Computed values

crystal & symmetry & case & functional & remark & result \\
\hline
R3m-phase InGaZnO$_{4}$ doped on the In site at Ti/(Ti + In) = 11.1 at.% (1.4×10²¹ Ti atoms/cm³) & - & crystal with Ga and Zn in separate layers, periodic array of neutral dopants, at the undoped r2SCAN lattice, no spin-orbit coupling & HSE06 on r2SCAN geometries & not checked against measurements; the conduction band edge is ill-defined & ΔE on doping (lowest sublevel of the split CB edge, majority spin) -0.131 eV; percentage spectral weight in the lowest-lying majority-spin level of the split conduction band bottom 22 %; change in energy on doping of the second-lowest component of the split majority-spin conduction band edge 0.188 eV; spectral weight of the second-lowest level into which the conduction band edge splits (majority spin) 76 % \\
HfO2 & Pca21 & Nb on Hf's site & r2SCAN meta-GGA & the spin is unsure & unpaired-spin count for q = +1 0.0; unpaired-spin count for q = 0 1; unpaired-spin count for q = -1 2; unpaired-spin count for q = -4 1; unpaired-spin count for q = -5 0.0; μ_Nb in the PAW sphere at defect charge state q = 0 0.77 Bohr magnetons \\
a 4-atom Ir cluster on α-cristobalite SiO2(101) with 4.9 single silanols per nm² & - & lowest form found, unreacted with the surface & HSE06+D3(BJ)//r2SCAN+rVV10 & the same calculation in r2SCAN+rVV10 missed its lab check; rests on an intact structure that is metastable against reacting with the surface & binding energy per atom relative to free atoms (positive = bound) 3.40 eV; binding energy relative to separate adsorbed clusters of 2 and 2 atoms (positive if bound) 3.53 eV \\
zinc blende indium monoarsenide & - & - & DFT (PBEsol) & the host's gap nearly or wholly closes in this functional & stretching force constant between arsenic and each of its 4 nearest indium atoms 5.2 eV/Å² \\
non-crystalline Al$_{2}$O$_{3}$ with 7.2 surface OH groups per square nanometer & - & reaction O-H* + MoCl5 → O-MoCl4* + HCl at a full inhibitor layer of benzenethiol (bound by PhSH + OH* → C6H5S* + H2O; 2.7 per nm²), less one molecule per cell,, 1.11 nm² cell & r2SCAN+rVV10 & not checked against measurements; one patch of a glass that a learned potential made; the slab has a lower form & E$_{TS}$ − E(separated reactants) -0.30 eV; reaction barrier from the adsorbed state 1.39 eV; increase in TS energy caused by the inhibitor, relative to the uninhibited surface, each at its best site 1.01 eV; reaction energy from the separated reactants to the adsorbed products -0.74 eV; overall energy change of reaction from isolated reactants to isolated products -0.52 eV \\
wurtzite GaN & P63mc & vacancy of N, net spin 0 μB at charge +3 and 1 μB at charge +2 & HSE06 hybrid DFT & one charge is never the lowest (negative U); such barriers missed their lab check, and real ones can be far lower & Marcus barrier for electron capture in charge state +3 0.93 eV; classical h⁺ capture barrier (CCD curve crossing, q$_{initial}$ = +2) 0.04 eV; Marcus barrier for valence-band hole capture by the +2 charge state 0.05 eV \\
Si(100)-(2×1), with one F on each dimer atom & - & etch step (*Si)2(*SiF)Si• + IF5(g) → (*Si)2(*SiF)SiF + IF4(g) (the dangling bond taking F from IF5), 1.18 nm² cell & r2SCAN+rVV10 & - & Si-F separation at the saddle point (bond formed in the reaction) 2.21 Å; F-I separation at the saddle point (bond broken in the reaction) 2.06 Å; lower bound on the magnitude of the transition-state imaginary frequency 367 cm-1 \\
SiBrI adsorbed on Si-terminated t-WSi$_{2}$(112) & - & - & rev-vdW-DF2 & - & shortest Si-Si bond length at the adsorbate/surface interface 2.27 Å; nearest-neighbour Si_ads–W_surf distance 2.55 Å; intramolecular Br–Si bond length of the adsorbed species 2.27 Å; intramolecular Si–I bond length of the adsorbed species 2.51 Å \\
Ru(0001) slab with an ordered (2×2) overlayer of O adatoms in threefold hcp positions (¼ monolayer) & - & Si atom (bonded to 2 Cl, and to O and Ru of the surface) of intact adsorbed SiCl2, coverage 0.99 per nm² & PBEsol ΔSCF on r2SCAN+rVV10 geometries & its lab check passed, but had no case like this; a bond of the surface opens & E$_{B}$(Si 2p3/2) (E$_{F}$ = 0, calibrated to one experimental line) 100.81 eV \\
Sc adatom on Al-terminated L12 Al3Sc(210) & - & ideal cut, lowest-energy termination & DFT (PBEsol) & the same calculation in r2SCAN missed its lab check on pure metals' adatoms; a lower path may exist; uses lower magnetic states in which it wasn't relaxed; this ideal face wouldn't be stable in equilibrium & E$_{m}$ (⊥ [001]) 2.18 eV \\
gaseous TMCTS & - & name: 2,4,6,8-tetramethylcyclotetrasiloxane & ωB97X-D3(BJ) & - & bond length r(C-H) 1.101 Å; bond length r(Si-C) 1.850 Å; bond length r(Si-H) 1.487 Å; bond length r(Si-O) 1.638 Å \\
gaseous CBrI2 & - & name: bromodiiodomethyl radical & binary-encounter-Bethe (BEB) theory on Hartree-Fock orbitals with an ωB97M-V threshold & not checked against measurements & total electron-impact ionization cross section Q$_{ion}$(50 eV) 15.6 Å²; total electron-impact ionization cross section Q$_{ion}$(70 eV) 15.6 Å²; total electron-impact ionization cross section Q$_{ion}$(100 eV) 14.4 Å²; total electron-impact ionization cross section Q$_{ion}$(200 eV) 10.6 Å²; total electron-impact ionization cross section Q$_{ion}$(500 eV) 5.88 Å²; total electron-impact ionization cross section Q$_{ion}$(1000 eV) 3.48 Å² \\